Computed values

When tetragonal ZrO2 (P42/nmc) whose cation sites are 12.5% Gd and 6.25% Ce and whose O sites are 3.12% vacant for charge compensation (stress-free, one quasi-random Zr26Gd4Ce2O62 cell) is calculated with r²SCAN+rVV10 (remark: this method missed its lab check), the energy difference from the monoclinic phase, E − E_monoclinic is -48.8 meV per formula unit.